a vacant O site near the interface of SiO₂ on both polar faces of Al₀.₂₅Ga₀.₇₅N (1.1 Å into the amorphous SiO2 from interface 2, the N face, (000-1), of Al0.25Ga0.75N against SiO2, total charge 0, reaction: Si-Si + H2O → Si-OH + H-Si) was studied in DFT (r2SCAN) (remark: one path at one site in one model; the bonds that change differ from those named; an end point may not be fully relaxed; more than one step, with one saddle converged; not checked against measurements), where its apparent activation energy relative to the separated neutral site and gas-phase H₂O equals 1.32 eV. Within hybrid DFT (HSE06), oxygen vacancy near the a-La₂O₃/a-SiO₂ interface (1.2 Å into the amorphous SiO2 from interface 1, total charge 0, reaction: Si-Si + H2O → Si-OH + H-Si) (remark: one path at one site in one model; a route with other bond changes is lower; not checked against measurements) is found to have an apparent activation energy relative to the separated neutral site and gas-phase H₂O of 1.65 eV.